The (131) facet of orthorhombic rhodium monoboride (RhB) in Cmcm was studied in r2SCAN, where its γ_surf equals 2.10 J/m².

Within r2SCAN, orthorhombic Ag2GeK2S4 in Fddd is found to have a ΔHf of -0.80 eV/atom.

Within r2SCAN, Na10Ba2O7 in P-3m1 is found to have a mean atomic volume of 15.4 Å3/atom.

NiSi2 on Si, type B, 1/3 B in plane 0, doped to 2.5 × 10²⁰ cm⁻³ was studied in PBEsol interface lineup with HSE06 bulk band edges including spin-orbit coupling, where its electron Schottky barrier equals 0.861 eV.

Within DD-RSH-CAM with spin-orbit coupling, orthorhombic Cu2Se4SiSr in Ama2 is found to have a calculated lowest direct band-to-band transition energy minus band gap in DD-RSH-CAM of 0.13 eV.

Within PBEsol, Ca/GaP(110) is found to have a log10 of the midgap density of states of 13.93 per eV and cm² and a separation work of 3.00 J/m².

Within r2SCAN+rVV10, the (110) tetragonal O4PbSi surface in I41/amd is found to have a γ_surf of 1.15 J/m².

Within r2SCAN, tetragonal Au2Hf4NaRh3 in P4/mmm is found to have a net spin moment of 0.00 μ_B/atom.

monoclinic BrLuTe in C2/m was studied in r2SCAN+D4, where its density equals 6.19 g/cm3 and its formation energy ΔEcp relative to the most competing phases equals 35 meV per atom.

trigonal IrLiS2 in P-3m1 was studied in r2SCAN+rVV10, where its mean atomic volume equals 15.7 Å3/atom.

trigonal AlB6Ga5O18 in P-3 was studied in r2SCAN, where its K0 equals 217 GPa.

orthorhombic AgPaTe3 in Cmcm was studied in r2SCANh, where its net spin moment equals 0.00 μ_B/atom.

magnesium-doped GaP containing 45 mol% InP, with a dopant concentration of 10^17 cm⁻³, after growth in 10^−1 bar of hydrogen at 1000 °C and anion share 0.5 followed by annealing at 475 °C was studied in VASP (PBEsol), where its log10 of the hole concentration in cm⁻³ equals 16.98, its log10 dopant solubility [cm^-3] equals 19.46 and its dopant chemical potential relative to saturation equals -0.732 eV.

trigonal Al2Si2U in P-3m1 was studied in r2SCAN, where its lowest energy among non-FM spin configurations, referenced to FM equals 31 meV per magnetic atom.

the (310) cubic Pd3Se4Th surface in Pm-3n was studied in r2SCAN+rVV10, where its γ_surf equals 0.89 J/m².

Within our DFT code (PBE-D4), the SiO2 GME framework at T = 250 K and p = 2.5 bar (pure CF4) is found to have a heat of adsorption of 25.1 kJ mol⁻¹ and a diffusion barrier of 2.24 RT.

tetragonal Mo2ReSi6 in I4/mmm was studied in r2SCAN, where its mean atomic volume equals 13.2 Å3/atom.

rhombohedral NaSmTe2 in R-3m was studied in r2SCAN+rVV10, where its ΔHf equals -1.58 eV/atom.

Pa2Ni8P in Amm2 was studied in r2SCAN, where its density equals 10.78 g/cm3, its formation energy ΔEcp relative to the most competing phases equals 0 meV per atom, its atomisation energy per atom equals 5.38 eV/atom and its DOS(EF) equals 0.70 per eV per atom.

Within HSE06+D3, hexagonal As4ClCsO6 in P6/mmm is found to have a net spin moment of 0.00 μ_B/atom.

the 4H polytype of SiC containing 10^20.26 Al dopant atoms/cm³ after 2100 °C growth in a 10^−1 bar hydrogen ambient with anion share 0.5 followed by annealing at 1200 °C was studied in VASP (PBEsol) (remark: hydrogen from H2 or its compound with the anion, whichever gives it the lower chemical potential), where its log10 of the hole concentration in cm⁻³ equals 19.93, its compensating charge density (log10 of the value in cm⁻³) equals 16.89 and its dopant chemical potential relative to saturation equals -0.283 eV.

tetragonal NaRhSiSr in P4/nmm was studied in r2SCAN+rVV10, where its density equals 3.61 g/cm3, its atomisation energy per atom equals 4.06 eV/atom and its DOS(EF) equals 0.31 per eV per atom.

Within r2SCAN, Si: the Si(001) surface with 1 C, 2 Ge and 1 H added, structure 34aa2a is found to have a total energy change from the initial state of -0.74 eV.

tetragonal Cs2O6Zn5 in P-4m2 was studied in r2SCAN+rVV10, where its mean atomic volume equals 14.9 Å3/atom.

As-doped CdTe (10^19.2 cm⁻³) grown at 1000 °C with an anion share of 0.55 was studied in VASP (PBEsol with hybrid band edges), where its log10 of the hole concentration in cm⁻³ equals 18.42, its compensating charge density (log10 of the value in cm⁻³) equals 18.79 and its dopant chemical potential relative to saturation equals 0.242 eV.

Within r2SCAN, tetragonal AcB4Ir4 in I4/m is found to have a density of 14.20 g/cm3, a formation energy ΔEcp relative to the most competing phases of 79 meV per atom, an atomisation energy per atom of 6.84 eV/atom and a DOS(EF) of 0.42 per eV per atom.

Within r2SCAN+rVV10, tetragonal BeCu2I4 in I41/a is found to have a mean atomic volume of 32.3 Å3/atom.

tetragonal BaF4La2O2 in I4/mmm was studied in DD-r2SCANH with spin-orbit coupling, where its energy by which the lowest direct gap exceeds the band gap with the DD-r2SCANH functional equals 0.24 eV.

tetragonal ScTi in P4/mmm was studied in r2SCAN, where its density equals 3.60 g/cm3, its formation energy ΔEcp relative to the most competing phases equals 126 meV per atom, its atomisation energy per atom equals 4.23 eV/atom and its DOS(EF) equals 0.55 per eV per atom.

the (101) monoclinic As2NbRh2Sc surface in P21/m was studied in PET-MAD, where its non-dissociative N2 adsorption energy for structures optimised and evaluated with a machine-learning interatomic potential equals -0.94 eV.

Within r2SCAN, orthorhombic AcB4NO6 in Pmn21 is found to have a ΔHf of -2.60 eV/atom.

Within HSE06, trigonal H6PtRb2 in P-3m1 is found to have a calculated band gap Eg of 4.73 eV.